PBE0 run on Ti3GeO8 (space group C222) (remark: doubtful: it includes the strain energy of another functional's geometry) finished: energy relative to the composition-weighted average of TiO2 and GeO2 in their I41/amd forms = 10.21 meV/atom